Calculated properties

Formula, Symmetry, Case, Method, Remark, Result
tetragonal SnSi2 (tin silicide), I-4m2, -, GFN1-xTB (tight binding), -, average volume per atom 25.1 Å^3/atom
Ag2Ni3Sn2, C2/m, "+1.5% uniaxial strain along [010], other dimensions held", PET-OMat-S (machine-learned potential), -, "strain energy per atom 1.415 meV atom⁻¹; uniaxial stress (+ tensile, − compressive) 1.736 GPa"
rhombohedral BiRuO3 (bismuth ruthenium oxide), R3c, -, r2SCAN, -, mean density of states in a window of roughly ±0.2 eV centred on E_F 0.606 states/eV per atom
tetragonal HgFe5O8 (mercury iron oxide), I-4m2, -, r2SCAN, -, largest local spin magnetic moment μ_spin 4.070 Bohr magnetons
monoclinic ordered Cs0.8Rb0.2F, C2/m, -, PBE, -, computed bandgap energy 5.30 eV
trigonal ordered GaP0.5As0.5, P3m1, in the unit cell of Al2PAs, PBEsol, -, hole effective mass (harmonic mean over directions) 0.152 m_0
TaNbC2, P4/mmm, -, r2SCAN, without LO-TO splitting, top zone-centre optical mode 601 cm-1
hexagonal Fe2CoNi intermetallic, P-6m2, -, EAM (force field), -, polycrystalline shear modulus in the Voigt-Reuss-Hill approximation 43.99 GPa; Hill-averaged Young's modulus 119.9 GPa; elastic stiffness coefficient c11 215.0 GPa; elastic stiffness coefficient c12 156.5 GPa; elastic stiffness coefficient c13 74.62 GPa; elastic stiffness coefficient c33 276.1 GPa
orthorhombic Te3MoO12, Cmmm, -, LDA, doubtful, mean density of states in a window of roughly ±0.4 eV centred on E_F 0.088 states/eV per atom
monoclinic ordered MoSSe0.25Te0.75, Pm, -, optB88-vdW, doubtful: it includes the strain energy of another functional's geometry, heat of formation -0.66 eV per atom
tetragonal ordered AlP0.5As0.25Sb0.25, P-42m, -, r2SCAN, -, computed E_g^dir 0.890 eV
GaAlSe3, Pmn21, -, PBEsol, without LO-TO splitting, top zone-centre optical mode 425 cm-1
orthorhombic ordered PbZr0.5Ti0.5O3, Pmm2, -, LDA, doubtful: it includes the strain energy of another functional's geometry, heat of formation -2.69 eV per atom
orthorhombic FeAsI, Pmn21, -, PBEsol+U, -, computed E_g^dir 0.896 eV
LiGaO2, P4/mmm, "+1.6% uniaxial strain along [001], other dimensions held", LAK, -, "hole effective mass (harmonic mean over directions) 1.281 m_0; strain energy per atom 3.063 meV atom⁻¹; uniaxial stress (+ tensile, − compressive) 8.805 GPa"
monoclinic ordered Sn0.375Ge0.625, Cm, under +2.25% shear between [010] and [100], r2SCAN, -, average nearest-neighbor distance 2.559 Å; minimum first-shell coordination distance d_min of Sn 2.596 Å; d_max from Sn to its first coordination shell 2.736 Å
tetragonal CaTiO3 (calcium titanium oxide), P4mm, -, r²SCAN+D3(BJ)-ATM, without LO-TO splitting, top zone-centre optical mode 660 cm-1
monoclinic ordered Zr0.25Ti0.75Si, Pm, -, LAK, doubtful: it includes the strain energy of another functional's geometry, heat of formation -0.73 eV per atom
tetragonal NaLaHf2O6 (sodium lanthanum hafnium oxide), P4/mmm, -, r2SCAN, -, computed bandgap energy 4.09 eV
RuCo, Cmmm, -, PW91, -, computed bandgap energy 0.00 eV
monoclinic CdSiO3, C2/m, in the unit cell of HgSiO3, vdW-DF, -, m_e* 0.35 m_0
monoclinic Gd2Mo3Si4 (gadolinium molybdenum silicide), P21/c, -, PBE+U, -, largest local spin magnetic moment μ_spin 6.900 Bohr magnetons
cubic Rb4GeS4, P-43m, -, SevenNet-0 (machine-learned potential), -, incompressibility 10 GPa
orthorhombic Sn3ZnO4 (tin zinc oxide), Pmm2, "Pmm2-type order, 45% pairs of dissimilar atoms", r²SCAN+D3(BJ)-ATM, -, average volume per atom 17.2 Å^3/atom